| crystal | space group | theory | remark | result |
|---|---|---|---|---|
| HfS | P63/mmc, #194 | SCAN+rVV10 | - | density of states within about 0.2 eV of the Fermi level 0.268 states/eV per atom; mean Fermi velocity 5.478 10⁵ m/s |
| MAX-phase V2CGe | - | LDA | - | density of states within about 0.2 eV of the Fermi level 0.652 states/eV per atom |
| W2P3 | P-6m2, #187 | optPBE-vdW | - | density of states within about 0.2 eV of the Fermi level 0.255 states/eV per atom; shear modulus (Hill average) 92.29 GPa; Young's modulus (Hill average) 235.1 GPa; elastic constant C11 258.5 GPa; elastic constant C12 81.66 GPa; elastic constant C13 134.9 GPa |
| ZnCr6Si | P4/mmm, #123 | PBEsol+SOC | doubtful | density of states within about 0.2 eV of the Fermi level 0.505 states/eV per atom; largest spin moment on one atom 2.163 μB; largest orbital moment on one atom, in size 0.013 μB |